Computed values

* Ag₃YSe₃ (P1): r2SCAN+rVV10 density 6.74 g/cm³, cohesive energy 3.96 eV/atom